First-principles data

- BaTiO3 (010) (Amm2)/InSb (110) (F-43m): r2SCAN+rVV10 work of separation 0.59 J/m², shortest distance across 2.13 Å, interface dipole -0.68 eV
- Ca2SiO4 (010) (Pnma)/Rh2O3 (100) (Pbcn): r2SCAN+rVV10 work of separation 1.70 J/m², shortest distance across 2.02 Å, interface dipole -1.24 eV